{"formula": "Si₂H₆ adsorbed on α-cristobalite SiO₂(101) with 4.9 Si-CH₃ per nm²", "case": "0.61 intact molecules per nm²", "xc": "rev-vdW-DF2//r²SCAN+rVV10", "remark": "not checked against measurements", "adsorption energy E_ads (negative = exothermic) [eV]": -0.26}
{"formula": "adsorbed Ni(CO)₄ on NiAl(110) (mixed Al/Ni termination, CO precoverage 4.3 nm⁻²)", "case": "surface cell area 0.94 nm²", "xc": "RPBE//rev-vdW-DF2", "remark": "the same calculation in rev-vdW-DF2 missed its lab check on clean surfaces; an adsorbed state may be short-lived; it may split as it lands", "E_ads (negative if bound) [eV]": 1.13, "change in adsorption energy relative to the clean surface (positive = weaker binding) [eV]": 0.50}
{"formula": "MgCp2 adsorbed on bare monoclinic HfO2(-111)", "case": "coverage 0.76 per nm², intact", "xc": "r²SCAN+rVV10", "remark": "not checked against measurements; partly dissociated, with a bond stretched by over 18%", "adsorption energy E_ads (negative = exothermic) [eV]": -2.22}
{"formula": "Si(OEt)4 adsorbed on bare anatase TiO2(101)", "case": "0.52 intact molecules per nm²", "xc": "ωB97M-V//r²SCAN+rVV10", "remark": "not checked against measurements; at best metastable, as a reacted form is lower in r2SCAN+rVV10", "adsorption energy E_ads (negative = exothermic) [eV]": -1.87}
{"formula": "N₂ adsorbed on Mo(110) with an B precoverage of 23.2 nm⁻²", "case": "surface cell area 1.12 nm²", "xc": "r²SCAN+rVV10//rev-vdW-DF2", "remark": "the same calculation in rev-vdW-DF2 missed its lab check on clean surfaces", "E_ads (negative if bound) [eV]": -0.32, "change in adsorption energy relative to the clean surface (positive = weaker binding) [eV]": 1.48}
{"formula": "Hf(OiPr)4 adsorbed on Si(100)-(2×1), with one OH and one H on each dimer, and every OH on the same side of the row", "case": "0.42 intact molecules per nm²", "xc": "r²SCAN+rVV10 in VASP", "remark": "not checked against measurements; counts from the monomer, though the vapour can be largely dimers", "adsorption energy E_ads (negative = exothermic) [eV]": -1.50}
{"formula": "TaF₅ on θ = 0.25 ML O (hcp hollows, 2×2) on Ru(0001)", "case": "0.99 intact molecules per nm²", "xc": "vdW-DF2", "remark": "not checked against measurements; counts from the monomer, though the vapour can be largely dimers", "adsorption energy E_ads (negative = exothermic) [eV]": -1.27}
{"formula": "CH₃CH₂CH₃* on Al/Co-terminated CoAl(110)", "xc": "r²SCAN+rVV10//rev-vdW-DF2", "remark": "the same calculation in rev-vdW-DF2 missed its lab check; the slab's lower magnetic state isn't used", "E_ads (negative if bound) [eV]": -0.43, "formation energy with CH₄(g) and H₂(g) as reference states [eV]": 1.08}
{"formula": "HfCl₄ adsorbed on amorphous Al₂O₃ with 7.2 F per nm²", "case": "0.90 intact molecules per nm²", "xc": "rev-vdW-DF2//r²SCAN+rVV10", "remark": "not checked against measurements; one small patch, and a learned potential made the glass; the surface is metastable, as it has a lower form; at best metastable, as a reacted form is lower in r2SCAN+rVV10", "adsorption energy E_ads (negative = exothermic) [eV]": -1.14}
{"formula": "O₃ on the bare iridium (111) surface", "case": "0.98 intact molecules per nm²", "xc": "r²SCAN+rVV10", "remark": "this method missed its lab check; at best metastable, as a reacted form is lower in r2SCAN+rVV10", "adsorption energy E_ads (negative = exothermic) [eV]": -2.91}
{"formula": "atomic O adsorbed on bare diamond(100), with symmetric dimers (2×1)", "case": "adsorbate loading of 0.99 per nm²", "xc": "ωB97M-V//r²SCAN+rVV10", "remark": "the same calculation in r2SCAN+rVV10 missed its lab check", "adsorption energy E_ads (negative = exothermic) [eV]": -4.92, "adsorption energy E_ads, with ½ E(O₂) as the adsorbate reference [eV]": -2.24}
{"formula": "octafluorocyclobutane adsorbed on bare Cu2O(111)", "case": "0.81 intact molecules per nm²", "xc": "r²SCAN+rVV10", "remark": "not checked against measurements; the surface is metastable, as it has a lower form", "adsorption energy E_ads (negative = exothermic) [eV]": -0.51}